Simulation summary

According to r²SCAN, BaLa3Sc2Mg2Ge4H3 (P4/nmm) has a theoretical band gap of 0.00 eV.

At the HSE level, Cs2ZnSnSe4 (P42/mcm, tetragonal) shows a theoretical band gap of 1.77 eV.

According to HSE, Sm3YPt4O14 (R-3m, rhombohedral) (remark: 4f levels left out) has a theoretical band gap of 2.90 eV.

According to HSE06+D3, Cs2NaLi4SbTe2 (P4/nmm, tetragonal) has a theoretical band gap of 1.79 eV.

At the HSE06+D3 level, aluminium monotelluride (C2/m, monoclinic) shows a theoretical band gap of 1.84 eV.

According to HSE, Mn5Sc2O8 (Cmmm) has a theoretical band gap of 3.79 eV.

At the HSE level, B9C3N8 (R-3m, rhombohedral) shows a theoretical band gap of 1.63 eV.

At the HSE level, Lu3AlO6 (Cmc21, orthorhombic) shows a theoretical band gap of 5.79 eV.